First-principles data

LDA gives SnGeSiN$_4$ in P2$_1$/m, monoclinic a mean atomic volume of 12.8 A^3/atom.
PBE+D3(BJ) gives SbNbAs2I2 in P-6m2 a mean atomic volume of 28.0 A^3/atom.
PBE predicts that the Rh-Co-Ni compound RhCo$_2$Ni in Pmm2, orthorhombic (-2.4% [010] uniaxial strain) has a mean atomic volume of 11.7 A^3/atom.
MACE-MPA-0+D3(BJ) (machine-learned potential) gives BiSeCl in Pnma a mean atomic volume of 27.7 A^3/atom.